C₇Si [R3m] was studied in DFT-r2SCAN, where its heat of formation equals 0.34 eV per atom.
Within DFT-PBEsol, MgTiRhTl [F-43m] is found to have a heat of formation of -0.21 eV per atom.
Within mBEEF, YPtAs [P63mc] is found to have a heat of formation of -1.41 eV per atom.
Ca2MgS3 [P-3m1] was studied in DFT-PBEsol, where its heat of formation equals -1.96 eV per atom.
TaCaNO₂ [I4/mcm] was studied in mBEEF, where its heat of formation equals -2.54 eV per atom.
Within optB86b-vdW, Al₄CuPdCa₂ [Amm2] (remark: doubtful: it includes the strain energy of another functional's geometry) is found to have a heat of formation of -0.52 eV per atom.
GaYAg₂Se₄ [I4̄] was studied in DFT-HSE06, where its heat of formation equals -0.91 eV per atom.
BiCsS₂ [R3̄m] was studied in DFT-PBEsol, where its heat of formation equals -0.81 eV per atom.
Within DFT-HSE06, Ge₇S₅SeTe [R3m] is found to have a heat of formation of -0.12 eV per atom.
Within DFT-r2SCAN, InTaO4 [C2/m] is found to have a heat of formation of -2.58 eV per atom.
Zn₂HgPbS₄ [R3m] was studied in DFT (LDA), where its heat of formation equals -0.56 eV per atom.
Within DFT-HSE06, In₂Mg₃O₆ [R3m] is found to have a heat of formation of -2.15 eV per atom.
Within optB88-vdW, Ge₅STe₄ [C2/m] is found to have a heat of formation of -0.16 eV per atom.
Within DFT-PBEsol, Ga2Al3N5 [R3m] is found to have a heat of formation of -1.10 eV per atom.
Within DFT-PBEsol, Cu₂Ag [I4/mcm] is found to have a heat of formation of 0.42 eV per atom.
Within r2SCAN+rVV10, monoclinic gallium monotelluride [C2/m] (remark: doubtful: it includes the strain energy of another functional's geometry) is found to have a heat of formation of -0.41 eV per atom. Measurements on it find a formation enthalpy of -78 kJ/mol (298 K, calorimetry).
Within DFT-r2SCAN, orthorhombic molybdenum nickel boride is found to have a heat of formation of -0.50 eV per atom.
Zn₂Ca₂Sr [Cmmm] was studied in DFT-PBEsol, where its heat of formation equals -0.17 eV per atom.
Within DFT-PBEsol, cubic perovskite ZnAgF₃ is found to have a heat of formation of -1.67 eV per atom.
Within DFT-PBEsol, Ti2ReB2 [P4/mbm] is found to have a heat of formation of -0.89 eV per atom.
Within LAK, Ca₂BaSi₆ [R3̄] (remark: doubtful: it includes the strain energy of another functional's geometry) is found to have a heat of formation of -0.29 eV per atom.
InVSbF₆ [P3] was studied in DFT-r2SCAN (remark: doubtful: it includes the strain energy of another functional's geometry), where its heat of formation equals -2.44 eV per atom.
Mo2PtRh [P4/mmm] was studied in DFT (LDA), where its heat of formation equals -0.29 eV per atom.
SnPd₅Y [P4/mmm] was studied in DFT-PBEsol, where its heat of formation equals -0.70 eV per atom.